MgMnCl6 (space group C2) by r2SCAN+U+rVV10 → energy separation between the spin-up and spin-down valence band maxima 0.05 eV, opposite-spin conduction band edge above the CBM 1.79 eV
SrNbF6 (space group R-3m) by r2SCAN → energy separation between the spin-up and spin-down valence band maxima 5.55 eV, opposite-spin conduction band edge above the CBM 0.45 eV
Sr2AgF6 (space group P-1) by r2SCAN → energy separation between the spin-up and spin-down valence band maxima 0.15 eV, opposite-spin conduction band edge above the CBM 3.97 eV
MgTi2O4 (space group P1) by r2SCAN+U → energy separation between the spin-up and spin-down valence band maxima 0.48 eV, opposite-spin conduction band edge above the CBM 0.05 eV
FrK2PtO2 (space group Pnnm) by r2SCAN → energy separation between the spin-up and spin-down valence band maxima 0.26 eV, opposite-spin conduction band edge above the CBM 1.18 eV
LaPu2N4 (space group Cmc21) by r2SCAN → energy separation between the spin-up and spin-down valence band maxima 0.51 eV, opposite-spin conduction band edge above the CBM 0.51 eV
BaCaVO(PO4)2 (space group P21/c) by r2SCAN+U → energy separation between the spin-up and spin-down valence band maxima 1.41 eV, opposite-spin conduction band edge above the CBM 0.75 eV
Li2MnTi2S6 (space group C2/m) by r2SCAN → energy separation between the spin-up and spin-down valence band maxima 0.69 eV, opposite-spin conduction band edge above the CBM 0.14 eV